Formula; Symmetry; System; Theory; Remark; Result
(-9 3 4)/(7 -1 -16) asymmetric GB (θ = 59°) of WSi2 (C11b); -; -; RPBE; "not checked against measurements; a lower structure may exist"; GBE 2.16 J/m²
HF-mediated Si–N bond cleavage in the SiF3-NHSiH3 cluster model of SiN_x in water; -; microsolvated by 3 extra waters, 1 mol/L etchant, associative route; r2SCAN-D4/SMD//B3LYP-D4; this method missed its lab check; "ΔG of the reactant complex vs. separated reactants (25 °C) 26.2 kJ mol⁻¹; Gibbs free energy of the first transition state (Si-F bond formation and 2 H transfers) relative to the separated reactants at 25 °C 27.2 kJ mol⁻¹; Gibbs energy change from the separated reactants to the first intermediate (adduct) at 25 °C -8.3 kJ mol⁻¹; ΔG(separated reactants → TS2) at 25 °C with 2 H transfers in TS2 -9.1 kJ mol⁻¹; Gibbs free energy of the second intermediate (adduct) relative to the separated reactants at 25 °C -23.7 kJ mol⁻¹; Gibbs energy ΔG of transition state 3 (silicon–oxygen bond formation) at 25 °C with respect to the reactants at infinite separation -12.6 kJ mol⁻¹"
reaction of [Al(OH)3(NH2)]⁻ with H2O2 in water to give [Al(OH)3(OOH)]⁻ and NH3; -; 1 M undissociated species in pure water, implicit solvent only; DLPNO-CCSD(T)/CBS//B3LYP-D4 plus ωB97M-V/SMD solvation; checked against only a few measurements; free-energy change ΔG from reactants to products at 25 °C -70.2 kJ mol⁻¹
fcc Cu(110) with 3.7 Cl atoms per nm², deposited at random and annealed; -; mean of 2 samples, 108 Å² surface cell; PBEsol + Boltzmann transport; the same calculation in r2SCAN missed its lab check; "drift-momentum loss fraction 1 − p on electron scattering (specular = 0) 0.349; current-direction-averaged slope of film resistivity versus inverse thickness per surface, thick-film limit 4.57 μΩ cm nm; resistivity size-effect coefficient per surface, Δρ × t, thick-film limit, transport along [1-10] 4.55 μΩ cm nm; resistivity size-effect coefficient per surface, Δρ × t, thick-film limit, transport along [001] 4.59 μΩ cm nm"
homogeneous gas-phase protolytic reaction between AlF3 and HI producing AlF2I and HF; -; -; ωB97X-D3(BJ); -; "298 K reaction entropy at 1 bar 8.3 J/(mol K); ΔZPE_rxn 6.1 kJ mol⁻¹"
OH-terminated a-SiO2, 4.1 OH/nm²; -; "etch step (*O)SiF3 + HF(g) + HF(g) → *OH + HF(g) + SiF4(g) (HF breaking the last Si-O back bond, with a second HF as the proton's relay; once the site has reacted with 1 HF), initial bond lengths at one Si site: Si–F 1.56, 1.57, 1.57 Å, Si–O 1.59 Å, cell area 1.45 nm²"; transition-state theory on HSE06-D3(BJ)//r2SCAN+rVV10; "r2SCAN+rVV10 missed its lab check on barriers; one patch of a glass that a learned potential made; one site of one small amorphous model; the surface is metastable, as it has a lower form"; "log10 of the kinetic constant in s⁻¹ for the adsorbed molecule passing over the barrier at 25 °C -11.8; log10 of the kinetic constant in s⁻¹ for the adsorbed molecule passing over the barrier at 250 °C -1.6; log10 of the kinetic constant in s⁻¹ for the adsorbed molecule passing over the barrier at 600 °C 3.8"
GaSb; F-43m; Tl on Ga's site at the antiphase boundary on (110), charge 0, relative to its site in the bulk; r2SCAN (VASP); not checked against measurements; "site energy ΔE with a coordination shell of 1 Ga and 3 Sb, 1.0 Å from the central plane of the planar defect -0.072 eV; segregation energy at a site with 4 antimony neighbours, 3.3 Å from the fault centre -0.011 eV; segregation energy at a site with 4 antimony neighbours, 5.4 Å from the fault centre 0.005 eV"
substrate-free HfO2 film 8 cation layers thick, cut parallel to the (-111) plane of the monoclinic P21/c crystal; -; 44 Å² surface cell, 4 H2O added to each of the top and bottom faces; r2SCAN on r2SCAN+rVV10 geometries; the same calculation in r2SCAN+rVV10 missed its lab check; "surface energy γ (mean of both faces, relative to the crystal and free H2O at 0 K) -0.43 J/m²; energy of adsorption on the initially bare film, per H2O (negative when energetically favoured) -1.148 eV"
180° DW on (21-30) in wurtzite-type Al0.583Sc0.417N; -; IDB* inversion domain boundary, kinks every 2½ unit cells, wall step by motion of these kinks, one realization of random disorder on 216 sites; r2SCAN on r2SCAN+rVV10 geometries; not checked against measurements; domain wall formation energy (DWE) 194 mJ/m²
Si(110), with one H on each top Si atom; -; "etch step (*Si)(*SiH)SiF2 + HCl(g) → (*Si)SiClF2 + *SiH2 (HCl breaking the Si-Si chain bond; once the site has reacted with 1 HF), 1.25 nm² cell"; RPBE//r2SCAN+rVV10; not checked against measurements; "E_ads = E(surface + reactant) − E(surface) − E(reactant) -0.02 eV; reaction energy from separated reactants to product 0.53 eV; reaction energy at the most favourable site found (product relative to separated reactants) 0.54 eV"
aluminum and niobium co-doped tetragonal-phase HfO2 (P42/nmc), at 6.25% and 6.25% of cation sites, respectively; -; coherent with the (001) plane of the polar phase at -2% biaxial strain, in its own most stable orientation, one SQS supercell (Hf28Al2Nb2O64); r2SCAN+rVV10; "this method missed its lab check; the tetragonal cell is distorted, and is tetragonal only on average"; "mean static dielectric constant at fixed strain 28.1; out-of-plane static dielectric constant at fixed strain, with the fourfold axis along the film normal 17.4; lowest principal low-frequency permittivity at constant strain, electronic plus ionic 17.3; intermediate principal static κ at fixed strain 28.4; highest principal component of the static clamped-strain permittivity 38.6"
covellite CuS; -; geometry optimized at the r²SCAN level; PBEsol + Boltzmann transport with a constant mean free path; "the same calculation in r2SCAN missed its lab check; so anisotropic that a polycrystal's value can lie far from the mean"; "single-band carrier concentration at 295 K from the absolute value of the mean RH 1.30 ×10²² cm⁻³; Hall mobility at 295 K normalized to a 1 nm mean free path 2.19 cm²/Vs"
amorphous phase of In-Ga-Zn-O with 1:4:1 cation stoichiometry; -; "Ga atom (bonded to 4 O; 3.90 Å from the defect) at interstitial H (charge -1; as H on metal; nearest metals Ga at 1.5 Å, Zn at 1.7 Å, Ga at 2.9 Å, Ga at 3.3 Å and Ga at 3.4 Å)"; r²SCAN; "such values missed their lab check; a learned potential made the glass; usually not the lowest form at this charge; the sign means little, as η is near 1"; "C_Q(⁷¹Ga) 21.5 MHz; electric-field-gradient (EFG) asymmetry η 0.94"
alpha-Al2O3; -; interstitial oxygen, charge -1, spin 1/2, about C2 symmetry, nucleus: Al with 6 O at 1.86 to 1.99 Å, 2.78 Å from the atom with the most spin, mean of 2 alike; r2SCAN on HSE06 geometries; this charge is never the stable one; integrated spin magnetization in the atom's Voronoi volume -0.001 electrons
gas-phase ligand-exchange reaction Al(C2H5)3 + Si2H6 → AlH(C2H5)2 + CH3CH2SiH2SiH3; -; -; ωB97X-D3(BJ); -; "298 K reaction entropy at 1 bar 24.8 J/(mol K); ΔZPE_rxn 1.2 kJ mol⁻¹"
the reaction CH3OH* → CH3* + OH* on Si-terminated PtSi(011) (axes b < a < c); -; -; harmonic transition-state theory on rev-vdW-DF2; this method missed its lab check on barriers; "log10 of the rate constant of the forward reaction in s⁻¹ at 200 °C 6.2; log10 of the rate constant of the forward reaction in s⁻¹ at 300 °C 7.5; log10 of the rate constant of the forward reaction in s⁻¹ at 400 °C 8.5; log10 of the reverse rate constant in s⁻¹ at 300 °C, per site at unit coverages -14.6; log₁₀ of the surface reaction probability per collision from the gas phase at 300 °C -2.3"
initially bare TiN(100), after adsorbing 5.6 H per nm²; -; reaction 1/2 H2(g) → H(surface), 0.71 nm² cell; r2SCAN+rVV10; "not checked against measurements; a rebuilt layer, which a real surface needn't reach"; "avg. reaction energy, zero to current coverage 0.12 eV; average reaction energy from 2.8 per nm² to this coverage 0.08 eV"
W in place of one Mo atom in the top plane of the Mo(111) surface; -; -; BEEF-vdW on rescaled rev-vdW-DF2 geometries; the same calculation in rev-vdW-DF2 missed its lab check on pure metals; "substitution energy E_sub (W on the Mo site, elemental solid reference states) 0.47 eV; energy of the impurity at this site relative to the same kind of site 5.2 Å deep (negative means more stable here) 0.44 eV"
Ba–Ba pair (neutral atoms, isolated); -; lowest state found, V(r)/(Z_1Z_2e²/4πε_0r); scalar-relativistic r2SCAN; not checked against measurements; "screening function at r = 0.35 Å 0.0846; screening function at r = 0.4 Å 0.0667; screening function at r = 0.45 Å 0.0536; screening function at r = 0.5 Å 0.0425; screening function at r = 0.6 Å 0.0279; screening function at r = 0.7 Å 0.0198"
gas-phase protolysis Si(CH3)3(N(CH3)2) + HI → SiI(CH3)2(N(CH3)2) + CH4; -; -; transition-state theory with Eckart tunneling on PW6B95-D3(BJ)//ωB97X-D3(BJ); the same calculation in ωB97M-V missed its lab check on rates; "common logarithm of the high-pressure limiting rate coefficient in cm³ molecule⁻¹ s⁻¹ at 100 °C -28.7; common logarithm of the high-pressure limiting rate coefficient in cm³ molecule⁻¹ s⁻¹ at 200 °C -25.6; common logarithm of the high-pressure limiting rate coefficient in cm³ molecule⁻¹ s⁻¹ at 300 °C -23.6; common logarithm of the high-pressure limiting rate coefficient in cm³ molecule⁻¹ s⁻¹ at 400 °C -22.1"
gas-phase dissociative electron attachment e⁻ + Si(nPr)(OMe)2 → Si(OMe)2 + nPr⁻; -; -; PBE0-D3(BJ)//ωB97X-D3(BJ); not checked against measurements; 0 K thermochemical limit for the reaction 1.83 eV
an isolated pair of neutral Ca and Y atoms; -; lowest electronic state found, relative to the separate atoms; scalar-relativistic CCSD(T); not checked against measurements; "interatomic potential energy U(r) at r = 0.4 Å 2681.1 eV; interatomic potential energy U(r) at r = 0.45 Å 1902.6 eV; interatomic potential energy U(r) at r = 0.5 Å 1395.9 eV; interatomic potential energy U(r) at r = 0.6 Å 816.4 eV; interatomic potential energy U(r) at r = 0.7 Å 509.4 eV; interatomic potential energy U(r) at r = 0.8 Å 325.9 eV"
single ruthenium adatom at the Mg-substituted A step (square microfacet) of Ru(0001), Mg in every third edge site; -; -; RPBE; "the adatom is metastable, as it's lower once it enters or rearranges the surface; the added element's arrangement is assumed"; energy at the lower step edge relative to the terrace -0.937 eV
OH-covered Cu2O(100) (5.6 bridging OH per nm²), a model for native Cu oxide; -; MoF6 adsorbed, lateral cell area: 1.43 nm²; transition-state theory on r2SCAN+rVV10; "not checked against measurements; a structure isn't fully relaxed; an electron probably moves on adsorption; the adsorbed molecule is an ion"; "Arrhenius activation energy of molecular desorption at 250 °C 1.83 eV; lg(A/s⁻¹) for desorption of the undissociated molecule, T = 250 °C 14.9; common logarithm of k_des in s⁻¹ for the molecularly adsorbed species leaving intact at 150 °C -7.0; common logarithm of k_des in s⁻¹ for the molecularly adsorbed species leaving intact at 250 °C -2.8; common logarithm of k_des in s⁻¹ for the molecularly adsorbed species leaving intact at 350 °C 0.1; common logarithm of k_des in s⁻¹ for the molecularly adsorbed species leaving intact at 450 °C 2.1"
amorphous InGaZnO4 generated with a cooling rate of 270 K/ps; -; "H atom (of a hydroxyl; nearest O at 0.965 and 2.63 Å; its O has Zn at 2.03 Å (which has 4 O), Zn at 2.07 Å (4 O), In at 2.33 Å (6 O)) at interstitial H (charge +1; as a hydroxyl; nearest metals Zn at 2.6 Å, Zn at 2.6 Å, Zn at 2.7 Å, In at 2.9 Å and Ga at 3.1 Å)"; HSE06 on r2SCAN geometries; "such values missed their lab check, which had only other elements; a learned potential made the glass"; "²H QCC (C_Q) 0.308 MHz; electric-field-gradient (EFG) asymmetry η 0.04"
reaction TeCl(NCO)⁺(g) → TeCl⁺(g) + NCO(g); -; -; ωB97M-V//ωB97X-D3(BJ); not checked against measurements; dissociation energy (T = 0 K) 2.66 eV
rutile TiO2 with 1 Hf for Ti in 8 formula units; -; (110) film at 0% biaxial strain, space group C2/m; r2SCAN+rVV10; "not checked against measurements; for one orientation of the dopants"; "mean bond distance around Ti 1.954 angstrom; shortest Ti bond length 1.880 angstrom; CN_eff(Ti) 5.8; greatest distance of any Ti atom from its ideal site 0.14 angstrom; mean bond distance around Hf 2.057 angstrom; shortest Hf bond length 2.049 angstrom"
hydroxylated monoclinic ZrO2(-111) with 4.5 bridging OH/nm²; -; "reaction (O)2Zr(C5H5)(NMe2)* + H2O → (O)2Zr(C5H5)(OH)* + HNMe2 (co-reactant's ligand exchange; following O-H* + ZrCp(NMe2)3 → O-Zr(C5H5)(NMe2)2* + HNMe2 and then O-H* + O-Zr(C5H5)(NMe2)2* → (O)2Zr(C5H5)(NMe2)* + HNMe2; the grafted Zr is bonded to three O of the surface), 1.33 nm² slab cell"; ωB97M-V//r2SCAN+rVV10; r2SCAN+rVV10 missed its lab check on barriers; "Ea (relative to the adsorbed state) 0.80 eV; ETS relative to separated reactants -0.32 eV; reverse reaction barrier relative to the adsorbed product state 1.39 eV; effective energy barrier including the desorption step (largest climb from any state to any later state) 1.41 eV"
SiO adsorbed on Si-terminated IrSi(011) (axes b < a < c); -; -; r2SCAN+rVV10//rev-vdW-DF2; the same calculation in rev-vdW-DF2 missed its lab check; "energy of adsorption (negative = exothermic) -3.67 eV; formation energy relative to H2O(g), SiH4(g) and H2(g) -1.91 eV"
w-GaN:Er with Er at 41.7% of cation sites; -; fully relaxed, single Ga28Er20N48 SQS; LDA; not checked against measurements; "static k value perpendicular to the c-axis at fixed strain 11.55; ε33^S (static) 14.37"
electron-attachment-induced fragmentation of vapor-phase SO2Br2 into SOBr2⁻ and neutral O; -; -; PBE0-D3(BJ)//ωB97X-D3(BJ); not checked against measurements; 0 K thermochemical limit for the reaction 1.19 eV
zinc blende Ge0.5Si0.5; -; hydrogen-on-germanium substitution; HSE; a charge may not be stable; "E(0/+1) - E_VBM 0.09 eV; E_CBM - E(0/+1) 1.01 eV; E(-2/-1) - E_VBM 0.84 eV; E_CBM - E(-2/-1) 0.26 eV"